Q: What does HSE06 ΔSCF on r²SCAN geometries give for a Ga atom (neighbours O at 1.81, 1.95 and 1.96 Å; H at 1.51 Å; nearest metal Ga at 2.79 Å; 1.51 Å from the defect) at an O vacancy with one H 3.4 Å away (charge +1; as H on metal; the missing O was bonded to 1 In and 3 Ga; the metals nearest to the vacant site are Ga at 1.8 Å, Ga at 2.0 Å, Ga at 2.2 Å, In at 2.7 Å and Ga at 3.3 Å) in amorphous In-Ga oxide (In:Ga = 1:2) (remark: not checked against measurements; a learned potential made the glass; without the cell's charged background, about 0.2 eV higher per unit of positive charge)?
A: The Ga 2p core-level binding energy shift relative to the Ga average in the defect-free film is -0.49 eV.

Task: estimate the r²SCAN+rVV10 result for the band of the C-C stretch of CH3 bonded to C (mixed with the C-C stretch of CH2 bonded to C and Si; one mode per cell) at the reacting site after the step O-H* + Si(nPr)Cl3 → O-Si(nPr)Cl2* + HCl on amorphous SiO2 with 4.1 OH per nm² (1.5 nm² cell) (remark: one small patch, and a learned potential made the glass; the product may have lower forms).
Answer: average length of the stretching bonds 1.523 Å, Cartesian interatomic force constant along the bond 18.4 eV/Å² and weight of the assigned motion in the band 67 %

Q: What does TASK give for an In dangling bond (backed by two P and one O) with Si in place of the In near the interface of HfO2 on In-terminated InP(001) (1.0 Å into the InP from interface 2, the lower cation-terminated (001) face of InP against HfO2) (remark: one site in one model; the same calculation in HSE06 missed its lab check)?
A: The E$_{t}$ − E$_{v}$ (+2/0), InP is 1.59 eV.

Q: What does r²SCAN give for the point defect Ta$_\text{C}$ in orthorhombic silicon carbodiimide nitride (Si$_{2}$CN$_{4}$) (space group Aea2, no. 41)?
A: The d$_{min}$(Ta–N), q = -1 is 1.85 Å, the displacement of Ta from the lattice site in charge state -1 is 1.24 Å, the d$_{min}$(Ta–N), q = -2 is 1.85 Å, the displacement of Ta from the lattice site in charge state -2 is 1.25 Å, the d$_{min}$(Ta–N), q = -3 is 1.84 Å and the displacement of Ta from the lattice site in charge state -3 is 1.31 Å.

Task: estimate the optB88-vdW on rev-vdW-DF2 geometries result for an ordered monolayer of the alkyne C10H18 (R-C≡CH → RCC* + ½ H2, R = octyl) on clean aluminum (111) surface (4.15 molecules per nm², 2 per cell) (remark: this kind of calculation missed its lab check; such changes were mostly too negative; noisy by about 0.05 eV; a thicker slab binds a little more weakly).
Answer: ΔWF upon coating -1.17 eV

Q: What does rev-vdW-DF2 give for the reaction AlH$_{3}$(N(CH$_{3}$)$_{3}$)* → AlH$_{2}$(N(CH$_{3}$)$_{3}$)* + H* on Ru(0001) precovered with 11.8 F per nm² (1.02 nm² cell) (remark: the saddle has no imaginary mode on a rigid slab; the saddle is mainly another motion than the bond's breaking)?
A: The Al-H bond length in the transition state (breaking bond) is 1.81 Å, the Bader charge on the adsorbate in the transition state (net) is 1.18 e and the ΔZPE‡ (forward) is 0.00 eV.

Task: estimate the r²SCAN result for the point defect Re$_\text{Zr}$ in baddeleyite (zirconium(IV) oxide) (charge +3) (remark: such values missed their lab check).
Answer: initial-state O 1s core-level binding energy shift relative to the pristine crystal for an atom 2.2 Å from the defect center (higher value of 2 inequivalent site types at that distance) 1.09 eV and O 1s binding energy shift relative to defect-free bulk in the initial-state approximation (single atom 3.7 Å from the defect centre) 0.47 eV

Task: estimate the HISS result for the point defect Ge$_\text{Al}$ in sapphire (aluminum(III) oxide) (net spin 0 μB at charge +1 and 1 μB at charge 0) (remark: one charge is never the lowest (negative U); from an extrapolated curve; such barriers missed their lab check, and real ones can be far lower).
Answer: height of the crossing point above the initial-state minimum in the configuration coordinate diagram, electron capture at q = +1 0.02 eV

Q: What does RPBE//rev-vdW-DF2 give for HCOOH* → CHOH* + O* on Cp-precovered Rh(211) (1.7 Cp/nm²) (1.78 nm² cell) (remark: the barrier may be too high, as the path starts above the reactants' lowest state; the search may have missed a lower arrangement of the layer; the clean surface's cell may differ in width)?
A: The change in apparent activation energy relative to the clean surface, both measured from the gas phase is 0.52 eV.

Task: estimate the transition-state theory on rev-vdW-DF2//r²SCAN+rVV10 result for the etch step CCl4(g) → CCl3 (near the surface, with no covalent bond to it) + Cl (on 1 Sn), where the CCl3 is held as a cation (CCl4 breaking its C-Cl bond) on clean rutile SnO$_{2}$(110) surface (1.29 nm² cell) (remark: not checked against measurements; sensitive to the slab's thickness).
Answer: log10 of the reaction rate per free site in s⁻¹ from the gas phase at 1 Torr and 250 °C 4.6, log10 of the reaction rate per free site in s⁻¹ from the gas phase at 1 Torr and 600 °C 3.5, log base 10 of the per-second reaction rate constant of the adsorbed species at 25 °C 5.9, log base 10 of the per-second reaction rate constant of the adsorbed species at 250 °C 8.8 and log base 10 of the per-second reaction rate constant of the adsorbed species at 600 °C 10.3

Task: estimate the r²SCAN result for a free-standing 0.56 nm diameter [10-10] nanowire of Al3Ir (space group P63/mmc) (12 atoms per repeat, as Al9Ir3).
Answer: fraction of bulk bonds broken in the ideal cut (bond cutoff 3.06 Å) 40 % and fraction of undercoordinated atoms in the ideal bulk-cut structure 92 %

Q: What does B3LYP-D4/C-PCM give for the third transition state in the aqueous cleavage of the Si-Ge bond of SiH(GeH3)(OH)-GeH3 (a cluster model of SiGe) by F⁻ with NH4⁺ (3 further explicit waters, etchant at 1 mol/L, its parts already together, associative path; at this point: H transfer)?
A: The Si–Ge distance to the leaving group is 4.133 Å and the imaginary frequency magnitude is 1198 cm^-1.

Task: estimate the HSE06 ΔSCF on r²SCAN+rVV10 geometries result for a C atom (bonded to 3 H and Al; one of 2 alike) of intact adsorbed AlMe2(OiPr) on bare, unpassivated (001) surface of the monoclinic polymorph of HfO$_{2}$ (coverage 0.95 per nm²) (remark: its lab check passed, but had no case like this; the surface is metastable, as it has a lower form; at best metastable, as a reacted form is lower; a bond of the surface opens).
Answer: E$_{B}$(C 1s) (adsorbate-free surface E$_{vac}$ = 0, calibrated to one experimental line) 288.53 eV

Task: estimate the ωB97M-V//ωB97X-D3(BJ) result for the gas-phase protonolysis V(N(CH$_{3}$)$_{2}$)4 + CH$_{3}$OH → V(N(CH$_{3}$)$_{2}$)3(CH$_{3}$O) + HN(CH$_{3}$)$_{2}$ (remark: this method missed its lab check on activation energies).
Answer: ΔH‡(298 K) relative to separated reactants on the doublet surface 10.8 kJ mol⁻¹

Task: estimate the HSE06-D3(BJ) on r²SCAN+rVV10 geometries result for a bilayer of α-In2Se3-type In2S3 (fourfold side up) on α-In2Se3-type In2S3 (fourfold side down) in AbBcA AcBbA stacking (under a vertical pressure of 8 GPa, sites lettered from the bottom, anions in capitals) (remark: not checked against measurements; a layer's own planes slip at some shifts, so it may keep its form only by symmetry; sensitive to the layer spacing, which this method didn't relax).
Answer: energy (enthalpy) relative to AbBcA BaCcB stacking 637.27 meV per unit cell

Q: What does CCSD(T)//ωB97X-D3(BJ) give for the gas-phase ion-pair formation e⁻ + HiPr-fmd → (CH3)2CHNHCHNC(CH3)2⁺ + H⁻ + e⁻ (parent molecule: N,N'-diisopropylformamidine) (remark: not checked against measurements)?
A: The thermochemical threshold at 0 K is 8.21 eV.

Q: What does r²SCAN give for an In atom (neighbours O at 2.05, 2.08, 2.11, 2.13 and 2.33 Å; nearest metal Ga at 2.99 Å; 3.94 Å from the defect) at interstitial H (charge +1; as a hydroxyl; nearest metals In at 2.4 Å, In at 2.6 Å, In at 2.6 Å, In at 2.8 Å and In at 2.9 Å) in amorphous In-Ga oxide (In:Ga = 3:1) (remark: such values missed their lab check, which had only other elements; a learned potential made the glass)?
A: The ¹¹⁵In NMR quadrupolar coupling parameter C_Q is 205 MHz and the quadrupolar asymmetry parameter η$_{Q}$ is 0.50.

Q: What does r²SCAN on r²SCAN+rVV10 geometries give for an unsupported (11-20) nanosheet of 10 cation layers taken from the wurtzite polymorph of GaN (P6_3mc) (with 3 H2O taken up on each face per 29 Å² cell) (remark: not checked against measurements; sensitive to the arrangement of H)?
A: The size of the vacuum-level shift from one face to the other is 0.00 eV.

Task: estimate the r²SCAN on r²SCAN+rVV10 geometries result for a C atom (bonded to O and 2 C, and to Mo of the surface; C-O 1.40 Å, C-C 1.46 to 1.51 Å, C-surface Mo 2.22 Å; one of 2 alike) of intact adsorbed Ru(acac)3 on bare Mo(110) surface (coverage 0.65 per nm²) (remark: partly dissociated, with a bond stretched by over 18%; at best metastable, as a reacted form is lower).
Answer: ground-state QTAIM charge of C 0.33 e, C Bader charge (core-hole state, incl. hole charge) -0.61 e, Bader electrons gained by the adsorbate upon core-hole creation (overestimates the charge transfer) 0.86 and CLS_max − CLS_min for C 1s over like atoms (initial state) 0.08 eV

Task: estimate the rev-vdW-DF2 result for Si$_{3}$H$_{8}$* on Si-terminated IrSi(011) (b < a < c) at a preadsorbed F coverage of 5.1 nm⁻² (1.57 nm² cell) (remark: an adsorbed state may be short-lived; it may split as it lands).
Answer: minimum bond length from adsorbed-species hydrogen to surface iridium 1.91 Å, length of the longest Si-H bond within the adsorbed species 1.58 Å and longest intra-adsorbate Si-Si bond length 2.37 Å

Q: What does PBEsol on r²SCAN geometries give for vacancy-mediated migration of Cr in orthorhombic dinickel silicide (Ni$_{2}$Si) (space group Pnma, no. 62) (on Ni's site, paired with a vacancy of Ni, axes b < a < c)?
A: The local magnetic moment on Cr in the transition state is 1.29 μB.

Task: estimate the PBEsol ΔSCF on r²SCAN geometries result for the point defect N$_\text{Se}$ in zinc-blende ZnSe (charge -1, atom: Se with 4 Zn at 2.44 to 2.55 Å, 3.9 Å from the defect) (remark: such values missed their lab check, which had only other elements).
Answer: ΔE$_{B}$(Se 3d) relative to the perfect crystal -0.39 eV

Task: estimate the HSE06 ΔSCF result for an O atom (bonded to 4 Hf at 2.09 to 2.26 Å; 2.1 Å from the defect's centre; 5.2 Å into the monoclinic HfO2 from the interface) at interstitial H (charge -1; 4.5 Å into the monoclinic HfO2 from the interface) in a stack of m-phase HfO$_{2}$(001) on an amorphous SiO$_{2}$ layer (remark: atoms' shifts narrowly missed their lab check; one small model of the interface).
Answer: ΔE$_{B}$(O 1s) relative to the average inside defect-free monoclinic HfO$_{2}$ -0.30 eV

Q: What does HSE06 give for interstitial H in a stack of amorphous Al2O3 between TiN(001) electrodes with 5.2 more O per nm² (4.4 Å from the electrode's outer plane at interface 1, in the amorphous Al2O3, 8.6×10¹³ per cm²) (remark: one site in one model; includes another atom's leaving its site)?
A: The ΔN$_{Bader}$ of the electrode due to the defect (positive for electrons gained) is 0.48, the shortest bond length of the H atom, to O is 0.960 Å and the q$_{B}$(H), the net Bader charge is 0.60 e.